HSE06 on r²SCAN geometries predicts that an O atom (bonded to 2 Ga and 1 Zn; 2.88 Å from the defect) at interstitial H (charge -1; as H on metal; nearest metals Zn at 1.6 Å, In at 2.0 Å, In at 3.3 Å, Ga at 3.4 Å and In at 3.6 Å) in amorphous In-Ga-Zn oxide (In:Ga:Zn = 2:2:1) (remark: such values missed their lab check; a learned potential made the glass; usually not the lowest form at this charge; includes a lasting rearrangement of the glass; the sign means little, as η is near 1) has a ¹⁷O QCC (C_Q) of 5.15 MHz.
HSE06 on r²SCAN geometries predicts that an O atom (bonded to 1 In and 3 Ga; 3.65 Å from the defect) at an O vacancy holding one H (charge +1; as H on metal; the missing O was bonded to 1 In, 1 Ga and 2 Zn; nearest metals Zn at 1.7 Å, Zn at 1.9 Å, Ga at 2.2 Å, In at 2.5 Å and Zn at 3.1 Å) in InGaZnO4 in a low-density amorphous state at 4.75 g/cm³ (remark: such values missed their lab check; a learned potential made the glass) has a ¹⁷O QCC (C_Q) of 3.63 MHz.